Computed values

Crystal  Symmetry  Functional  Remark  Result
SrMg5Sb4  P-3m1  PET-OMAD-S (machine-learned potential)  -  elastic constant C44 21.21 GPa; Poisson's ratio (Hill average) 0.286; longitudinal speed of sound in a polycrystal 4.012 km/s; transverse speed of sound in a polycrystal 2.195 km/s; elastic Debye temperature 241.1 K
CaSn2N2  R-3m, no. 166  SevenNet-l3i5+D3(BJ) (machine-learned potential)  doubtful: it relaxed to a cell whose proportions differ from the given one's by over 8%  elastic constant C44 8.63 GPa; Poisson's ratio (Hill average) 0.388
LiSrAs  P-6m2, no. 187  PET-OMat-S (machine-learned potential)  -  elastic constant C44 16.14 GPa; Poisson's ratio (Hill average) 0.222; longitudinal speed of sound in a polycrystal 4.247 km/s; transverse speed of sound in a polycrystal 2.537 km/s; elastic Debye temperature 288.0 K
LiZn2InO4  I-42m, no. 121  PET-MAD-S 1.6 (machine-learned potential)  -  elastic constant C44 57.15 GPa; Poisson's ratio (Hill average) 0.359
Fr2AgYBr2Cl4  I4/mmm, no. 139  PET-MAD-S 1.6 (machine-learned potential)  -  elastic constant C44 8.80 GPa; Poisson's ratio (Hill average) 0.300; longitudinal speed of sound in a polycrystal 2.901 km/s; transverse speed of sound in a polycrystal 1.551 km/s; elastic Debye temperature 161.0 K
Ga4InAl2N7  R3m, no. 160  PET-MAD-S 1.6 (machine-learned potential)  -  elastic constant C44 124.2 GPa; Poisson's ratio (Hill average) 0.253; longitudinal speed of sound in a polycrystal 8.010 km/s; transverse speed of sound in a polycrystal 4.605 km/s; elastic Debye temperature 719.0 K
CaCo2SiSn  I4mm, no. 107  MACE-MPA-0 (machine-learned potential)  -  elastic constant C44 55.94 GPa; Poisson's ratio (Hill average) 0.302; longitudinal speed of sound in a polycrystal 5.361 km/s; transverse speed of sound in a polycrystal 2.856 km/s; elastic Debye temperature 368.4 K
Ba3Mg2Cu2P4  P-3m1, no. 164  PET-MAD-S 1.6 (machine-learned potential)  -  elastic constant C44 40.87 GPa; Poisson's ratio (Hill average) 0.227; longitudinal speed of sound in a polycrystal 4.877 km/s; transverse speed of sound in a polycrystal 2.899 km/s; elastic Debye temperature 331.1 K
NiSb2  Fm-3m  optB88-vdW  -  elastic constant C44 6.31 GPa; Poisson's ratio (Hill average) 0.407; longitudinal speed of sound in a polycrystal 3.748 km/s; transverse speed of sound in a polycrystal 1.483 km/s; elastic Debye temperature 178.1 K
Cs5CuSb2  R-3m, no. 166  PET-OMat-S (machine-learned potential)  -  elastic constant C44 1.46 GPa; Poisson's ratio (Hill average) 0.364; longitudinal speed of sound in a polycrystal 1.978 km/s; transverse speed of sound in a polycrystal 0.915 km/s; elastic Debye temperature 85.57 K
ZnSc2InN  P4/mmm  MACE-MPA-0 (machine-learned potential)  -  elastic constant C44 72.32 GPa; Poisson's ratio (Hill average) 0.236; longitudinal speed of sound in a polycrystal 5.406 km/s; transverse speed of sound in a polycrystal 3.177 km/s; elastic Debye temperature 411.5 K
CaGa3  Pm-3m, no. 221  PBEsol  -  elastic constant C44 41.48 GPa; Drude plasma energy (mean over directions) 7.513 eV; resistivity times mean free path, ρλ (mean over directions) 9.065 10⁻¹⁶ Ω m²; Poisson's ratio (Hill average) 0.205; longitudinal speed of sound in a polycrystal 4.353 km/s; transverse speed of sound in a polycrystal 2.652 km/s